First-principles data

When Fe₂MnNi₂Pt (P4mm) is calculated with PBEsol+SOC (remark: doubtful), the density of states within about 0.4 eV of the Fermi level is 0.971 states/eV per atom, the largest spin moment on one atom is 3.158 μB and the largest orbital moment on one atom, in size is 0.064 μB.
When CoNi₄PtW₆ (Amm2) (-4.5% (100) biaxial strain, out-of-plane dimension fixed) is calculated with LDA, the density of states within about 0.4 eV of the Fermi level is 0.741 states/eV per atom.
We ran LDA on CoGeHf (Pnma) (+1.5% [010] uniaxial strain) and found that its density of states within about 0.4 eV of the Fermi level is 0.711 states/eV per atom.
When Pd2CuSn (Pmmm) is calculated with WC, the density of states within about 0.4 eV of the Fermi level is 0.469 states/eV per atom.
When Pt2S2SeTe (P1) (Cm order with 46% unlike pairs) is calculated with LDA, the density of states within about 0.4 eV of the Fermi level is 0.295 states/eV per atom.
We ran rMGGAC on Cr₃Hf₂N₆Nb (P3m1) and found that its density of states within about 0.4 eV of the Fermi level is 0.229 states/eV per atom, its spin polarisation near the Fermi level is -24.11 % and its largest spin moment on one atom is 2.636 μB.
We ran r2SCAN+SOC on ZrTa2Fe3 (P4/mmm) (spins ferromagnetic) and found that its density of states within about 0.4 eV of the Fermi level is 0.668 states/eV per atom, its largest spin moment on one atom is 1.353 μB and its largest orbital moment on one atom, in size is 0.031 μB.
When AlCu₄ (P2₁3) (under biaxial strain of -2% in the (110) plane) is calculated with GGA-PBEsol (remark: doubtful), the density of states within about 0.4 eV of the Fermi level is 0.301 states/eV per atom.
When CoGa₂ (Fddd) is calculated with r²SCAN (remark: doubtful: two programs disagree under PBEsol), the density of states within about 0.4 eV of the Fermi level is 0.577 states/eV per atom.
When In5Te6 (C2/m) (-1.5% biaxial strain in the (010) plane) is calculated with LDA, the density of states within about 0.4 eV of the Fermi level is 0.310 states/eV per atom.
When Si₃Sn₄ (R3m) (under biaxial strain of +1% in the (0001) plane) is calculated with LDA, the density of states within about 0.4 eV of the Fermi level is 0.096 states/eV per atom.
When HgPbSe₆Sn₄ (P2/m) is calculated with r²SCAN, the density of states within about 0.4 eV of the Fermi level is 0.223 states/eV per atom.
We ran LDA on MnPd11 (Immm) (spins ferromagnetic) and found that its density of states within about 0.4 eV of the Fermi level is 1.478 states/eV per atom, its spin polarisation near the Fermi level is 11.30 % and its largest spin moment on one atom is 3.619 μB.
When Co₄Ge₂LaSc₃Si₂ (I4mm) is calculated with LDA, the density of states within about 0.4 eV of the Fermi level is 0.802 states/eV per atom.
When Se₈TaZr₃ (R3̄m) is calculated with rVV10, the density of states within about 0.4 eV of the Fermi level is 0.346 states/eV per atom.
When AuNi₃Sn₂ (P3m1) is calculated with HSE06, the density of states within about 0.4 eV of the Fermi level is 0.347 states/eV per atom.
We ran LDA on ZrSn3TeS7 (Pm) and found that its density of states within about 0.4 eV of the Fermi level is 0.133 states/eV per atom.
We ran GGA-PBEsol on Ag₂Cu₂Pd₅Sn₃ (Imm2) (-1.2% [001] uniaxial strain) and found that its density of states within about 0.4 eV of the Fermi level is 0.390 states/eV per atom, its energy relative to the unstrained cell is 0.295 meV/atom and its uniaxial stress, positive in tension is -0.478 GPa.
When Sc8Au6CdIn (C2/m) is calculated with GGA-PBEsol, the density of states within about 0.4 eV of the Fermi level is 0.871 states/eV per atom.
When As₃Nb₄P₃Ta₂ (Cm) is calculated with SOGGA, the density of states within about 0.4 eV of the Fermi level is 0.252 states/eV per atom.
When MoO₄Pt (Pnc2) is calculated with r²SCAN (remark: doubtful: the average over energy may be far from the value at the Fermi level itself, and can even change the other way), the density of states within about 0.4 eV of the Fermi level is 0.304 states/eV per atom.
We ran r2SCAN+rVV10 on HfSSe₂TaTe (Pm) and found that its density of states within about 0.4 eV of the Fermi level is 0.428 states/eV per atom.
We ran optB86b-vdW on MnSe₄Ta₂ (C2/m) (↑↑↓ spin order) and found that its density of states within about 0.4 eV of the Fermi level is 0.403 states/eV per atom, its spin polarisation near the Fermi level is 0.65 %, its largest spin moment on one atom is 3.936 μB and its energy relative to the parallel start is -43.76 meV per Mn atom.
When Ag₂Au₂Ti₇Zr (I4mm) (under biaxial strain of +1.5% in the (001) plane) is calculated with GGA-PBEsol, the density of states within about 0.4 eV of the Fermi level is 0.745 states/eV per atom, the energy relative to the unstrained cell is 1.952 meV/atom and the mean in-plane stress, positive in tension is 1.336 GPa.